DFT results

| formula | space group | system | theory | remark | result |
|---|---|---|---|---|---|
| hexagonal TiPdGe | P-62m | at the lattice parameters of TiCoGe | PBEsol | - | density of states within about 0.2 eV of the Fermi level 0.565 states/eV per atom |
| CuInSn | I4mm | at 3 GPa | PBE | doubtful | density of states within about 0.2 eV of the Fermi level 0.465 states/eV per atom; mean Fermi velocity 10.04 10⁵ m/s |
| orthorhombic TaWAs4 | Cmmm | - | RPBE | - | density of states within about 0.2 eV of the Fermi level 0.455 states/eV per atom |
| orthorhombic YNiC2 | Amm2 | (001) plane strained biaxially by -1% | PBEsol | - | density of states within about 0.2 eV of the Fermi level 0.338 states/eV per atom; mean Fermi velocity 3.423 10⁵ m/s; energy relative to the unstrained cell 2.294 meV/atom; mean in-plane stress, positive in tension -3.003 GPa |
| trigonal Ge2SbAuO5 | P3m1 | - | LAK | - | density of states within about 0.2 eV of the Fermi level 0.313 states/eV per atom |
| D019 Ti3In | - | - | LDA | doubtful | density of states within about 0.2 eV of the Fermi level 0.838 states/eV per atom |
| orthorhombic TiHf2NbSi4 | Pmmm | - | PBEsol | - | density of states within about 0.2 eV of the Fermi level 0.523 states/eV per atom |
| rhombohedral Hg2STe | R3m | - | r2SCAN+rVV10 | - | density of states within about 0.2 eV of the Fermi level 0.054 states/eV per atom |
| tetragonal Ba2TiRuO6 | P4/mmm | - | PBE | - | density of states within about 0.2 eV of the Fermi level 0.396 states/eV per atom; spin polarisation near the Fermi level 17.96 %; largest spin moment on one atom 0.474 μB |
| orthorhombic NiAg2 | Immm | - | PBEsol | doubtful | density of states within about 0.2 eV of the Fermi level 0.613 states/eV per atom |
| orthorhombic TaV2W3 | Cmmm | - | LDA (VWN) | doubtful: the k-mesh, or the interpolation on it, may be too coarse | density of states within about 0.2 eV of the Fermi level 0.766 states/eV per atom |
| orthorhombic K4CuCrS4 | I222 | (001) biaxial strain, ε∥ = +2%, ε⊥ = 0 | PW91 | - | density of states within about 0.2 eV of the Fermi level 0.508 states/eV per atom; spin polarisation near the Fermi level 100 %; largest spin moment on one atom 2.753 μB |
| tetragonal Fe5Co2PtNi2 | P4/mmm | at 6 GPa | r2SCAN | - | density of states within about 0.2 eV of the Fermi level 0.939 states/eV per atom; spin polarisation near the Fermi level -71.14 %; largest spin moment on one atom 3.137 μB |
| orthorhombic Pt2GaSb | Pmn21 | - | TPSS | - | density of states within about 0.2 eV of the Fermi level 0.254 states/eV per atom |
| Hf3Pt | P63/mmc | at 10 GPa | LDA (VWN) | - | density of states within about 0.2 eV of the Fermi level 0.951 states/eV per atom |
| orthorhombic Nb2WMo | Pmm2 | at 16 GPa | r2SCAN | - | density of states within about 0.2 eV of the Fermi level 0.541 states/eV per atom |